First-principles data

Compound  Space group  Case  Method  Calculated minimum direct band gap [eV]
AlBP2  R3m  +3.6% shear strain between [1-100] and [0001]  TASK  2.203